DFT results

Q: What does DFT-HSE06 give for hexagonal Ca$_3$NiIn$_3$Ge$_2$(10-10) [P-62m, hexagonal] (18.9 Å thick layer)?
A: The density of states N(E) averaged over approximately E$_F$ ± 0.2 eV is 0.359 states/eV per atom.

Task: estimate the DFT-r2SCAN result for rhombohedral ordered W$_{1.5}$Mo$_{1.5}$Al(10-10) [R32, rhombohedral] (8.1 Å thick layer).
Answer: nearest-neighbor distance averaged over all atoms 2.528 Å, height difference between the highest and lowest nuclei in the film 6.584 Å and shortest nearest-neighbor distance 2.436 Å

Task: estimate the SevenNet-0 (machine-learned potential) result for monoclinic Mg$_4$HgPbSe$_4$Te$_2$ [Cm, monoclinic].
Answer: volume 31.5 Å3/atom

Q: What does DFT-r2SCAN give for a neutral Sn interstitial in monoclinic NbSnPt$_2$S$_8$ [C2/m, monoclinic] (relative to the pure elements, supercell of 24 atoms) (remark: doubtful: it includes the strain energy of another functional's geometry)?
A: The energy of formation is 1.38 eV.

Task: estimate the DFT-r2SCAN result for tetragonal CaLaZn(100) [I4mm, tetragonal] (7.2 Å thick layer).
Answer: nearest-neighbor distance averaged over all atoms 3.081 Å, height difference between the highest and lowest nuclei in the film 5.559 Å and shortest nearest-neighbor distance 3.007 Å

Q: What does DFT-PBEsol give for tetragonal WPt$_4$Cu$_3$ [I4/mmm, tetragonal]?
A: The compression modulus is 240 GPa.

Q: What does optPBE-vdW give for a Zr-on-Ti substitution in cubic TiAl$_3$ (sublattice concentration 1/8)?
A: The energy of substitution is -0.26 eV.

Task: estimate the SCAN result for a neutral Te vacancy (site 2 of 3) in Hf2TiTe6 [P-3m1] (36-atom cell, from the pure elements) (remark: doubtful: it includes the strain energy of another functional's geometry).
Answer: energy of formation 2.30 eV

Task: estimate the BEEF-vdW result for a Hf-on-Y substitution in hexagonal Mg$_3$Y$_3$CuSi$_2$ [P-62m, hexagonal] (sublattice concentration 1/9).
Answer: density of states N(E) averaged over approximately E$_F$ ± 0.4 eV 0.438 states/eV per atom

Task: estimate the mBEEF result for orthorhombic MgPb$_4$S$_4$Se(100) [Imm2, orthorhombic] (8.1 Å thick layer).
Answer: electron affinity χ 3.16 eV

Task: estimate the DFT-PBEsol result for a K-on-Ba substitution in monoclinic BaYMnS$_4$ [P2$_1$/m, monoclinic] (sublattice concentration 1/4).
Answer: a 6.423 Å, b lattice parameter 6.110 Å, c-axis length 8.481 Å, average distance from the dopant site to its 8 nearest neighbors 3.241 Å and volume change per atom -0.202 %

Task: estimate the SevenNet-l3i5 (machine-learned potential) result for RuAg6IrPd [Imm2].
Answer: compression modulus 118 GPa

Q: What does r2SCAN+D3(BJ)-ATM give for the (11-20) surface of MgVN2 [R-3m] (7.2 Å film)?
A: The electron work function is 3.70 eV.

Task: estimate the DFT-HSE06 result for rhombohedral ordered Ta$_{0.75}$Nb$_{0.25}$C [R-3m, rhombohedral].
Answer: density of states N(E) averaged over approximately E$_F$ ± 0.4 eV 0.266 states/eV per atom

Task: estimate the DFT-PBEsol result for tetragonal Y$_2$Sc$_4$Sn$_3$O$_2$(101) [I4/mmm, tetragonal] (4.3 Å thick layer).
Answer: electron work function 2.87 eV

Q: What does DFT-r2SCAN give for hexagonal Co$_5$Cu [P-6m2, hexagonal]?
A: The density of states N(E) averaged over approximately E$_F$ ± 0.2 eV is 0.796 states/eV per atom, the spin polarization near the Fermi level is -66.75 % and the largest atomic spin magnetic moment is 1.909 Bohr magnetons.

Q: What does DFT (LDA) give for a Cd-on-In substitution in cubic Ni$_3$InN [Pm-3m, cubic] (sublattice concentration 1/8)?
A: The density of states N(E) averaged over approximately E$_F$ ± 0.4 eV is 0.522 states/eV per atom.

Q: What does rVV10 give for a 2D slab of monoclinic NbMo$_2$Se$_6$ [Cm, monoclinic] (number of layers: 1)?
A: The cleaving energy is 0.51 J m⁻².

Q: What does DFT-r2SCAN give for orthorhombic MgPd$_6$Zn$_5$(010) [Cmmm, orthorhombic] (18.4 Å thick layer)?
A: The electron work function is 4.40 eV.

Task: estimate the r2SCAN+SOC result for tetragonal TiNb$_2$Ga$_4$(101) [I4/mmm, tetragonal] (4.2 Å thick layer) (remark: doubtful: it includes the strain energy of another functional's geometry).
Answer: E$_{surf}$ 1.51 J m⁻²

Q: What does DFT-PBEsol give for monoclinic Sc$_4$Ni$_2$GaGe$_4$(110) [C2/m, monoclinic] (7.6 Å thick layer)?
A: The electron work function is 3.36 eV.

Q: What does HSEsol give for an Ag-on-Pt substitution (site 2 of 3) in monoclinic Pt$_3$Si (sublattice concentration 1/24)?
A: The density of states N(E) averaged over approximately E$_F$ ± 0.4 eV is 0.199 states/eV per atom.

Task: estimate the HISS result for tetragonal Ta$_3$W$_2$ [I4/mmm, tetragonal].
Answer: density of states N(E) averaged over approximately E$_F$ ± 0.4 eV 0.742 states/eV per atom

Q: What does MACE-MPA-0 (machine-learned potential) give for rhombohedral TiAlCl$_6$ [R-3, rhombohedral]?
A: The heat of formation is -1.56 eV per atom.